First-principles data

A Na<sub>C</sub> center in 4H-silicon carbide in No. 186 (4H, h-site C, charge +2, 1 unpaired electron, Na relaxed away from the site like an interstitial beside a vacancy, defect density 1e20 cm⁻³, without scattering by free carriers) was studied in r2SCAN + T-matrix and Boltzmann transport (remark: this method missed its lab check on dopants that give free carriers; leaves out scattering by the defect's spin or reorientation), where its avg. phonon-defect scattering rate (ΔM only, f = 2 THz) equals 0.011 ns⁻¹, its avg. phonon-defect scattering rate (ΔM only, f = 3 THz) equals 0.057 ns⁻¹, its avg. phonon-defect scattering rate (ΔM only, f = 4 THz) equals 0.19 ns⁻¹, its avg. phonon-defect scattering rate (ΔM only, f = 6 THz) equals 1.2 ns⁻¹, its avg. phonon-defect scattering rate (ΔM only, f = 8 THz) equals 7.1 ns⁻¹ and its avg. phonon-defect scattering rate (ΔM only, f = 12 THz) equals 6.0 ns⁻¹.
Within r2SCAN + T-matrix and Boltzmann transport, Ba on Si's site in diamond cubic Si in Fd-3m (charge +1, 1 unpaired electron, Ba relaxed off the site, no free-carrier scattering, 1e20 defects/cm³) (remark: this method missed its lab check on dopants that give free carriers; leaves out scattering by the defect's spin or reorientation; rough, as an atom is too loosely held to be harmonic) is found to have an avg. phonon-defect scattering rate (ΔM only, f = 1 THz) of 0.49 ns⁻¹, an avg. phonon-defect scattering rate (ΔM only, f = 1.5 THz) of 3.6 ns⁻¹, an avg. phonon-defect scattering rate (ΔM only, f = 2 THz) of 23 ns⁻¹, an avg. phonon-defect scattering rate (ΔM only, f = 3 THz) of 320 ns⁻¹, an avg. phonon-defect scattering rate (ΔM only, f = 4 THz) of 86 ns⁻¹ and an avg. phonon-defect scattering rate (ΔM only, f = 6 THz) of 65 ns⁻¹.